We ran PBEsol on HfZrRu2 (space group Fm-3m) (remark: doubtful: it includes the strain energy of another functional's geometry) and found that its ΔE_mix vs. Pm-3m ZrRu and Pm-3m HfRu is 0.299 meV/atom.